First-principles data

| crystal | symmetry | case | theory | remark | result |
|---|---|---|---|---|---|
| SnTaVS6 | P312, No. 149 | - | rev-vdW-DF2 | - | volume 20 Å³/atom |
| ZnAuSb | P63mc, No. 186 | +3% biaxial strain parallel to (0001), zero out-of-plane strain | PET-OMat-S (machine-learned potential) | - | energy relative to the unstrained cell 12.62 meV/atom; mean in-plane stress, positive in tension 1.929 GPa |
| Ru3Se4 | R-3m, No. 166 | - | TM | doubtful: it includes the strain energy of another functional's geometry | energy of formation 0.0 eV/atom |
| CuAlSnSe4 | Imma, No. 74 | - | TPSSh | - | calculated smallest direct gap 0.790 eV |
| Ba2EuSb2 | P-3m1, No. 164 | - | PBEsol | - | shear modulus (Hill average) 11.63 GPa; Young's modulus (Hill average) 30.76 GPa; elastic constant C11 44.25 GPa; elastic constant C12 25.06 GPa; elastic constant C13 18.49 GPa; elastic constant C33 46.49 GPa |
| Sn3PtS8 | P-3m1, No. 164 | - | rSCAN | doubtful: it includes the strain energy of another functional's geometry | energy of formation -0.5 eV/atom |
| ordered Ba0.5Ca0.5Al2Se2Te2 | C222, No. 21 | +0.75% strain applied along the [010] axis | PBEsol | - | hole mass (harmonic mean over directions) 0.600 m_e; energy relative to the unstrained cell 0.187 meV/atom; uniaxial stress, positive in tension 0.274 GPa |
| ordered GaSe0.75S0.25 | P63mc, No. 186 | at 1.5 GPa | HSE06+D3 | - | lattice constant a 3.686 Å; lattice constant c 31.26 Å; density 4.947 g/cm³; mean distance to the nearest neighbour 2.412 Å; shortest distance from Ga to its first shell of neighbours 2.354 Å; longest distance from Ga to its first shell of neighbours 2.437 Å |